Formula, Symmetry, Case, Theory, Remark, Result
Zn4InScO7, "P63/mmc, No. 194", "+3% (0001) biaxial strain, out-of-plane dimension fixed", CHGNet 0.3.0 (machine-learned potential), -, strain-induced change in total energy 22.63 meV per atom; mean biaxial stress (tension positive) 8.624 GPa
MgHgS2, "R3m, No. 160", -1.5% (0001) biaxial strain, vdW-DF-cx, -, strain-induced change in total energy 3.035 meV per atom; mean biaxial stress (tension positive) -1.308 GPa
MgZn4O5, I-4, +2% biaxial strain in the (001) plane, rigid-ion Morse (force field), -, strain-induced change in total energy 1.937 meV per atom; mean biaxial stress (tension positive) 1.241 GPa
cubic SrNbO3, -, +2.4% (001) biaxial strain, WC, doubtful: it includes the strain energy of another functional's geometry, strain-induced change in total energy 31.15 meV per atom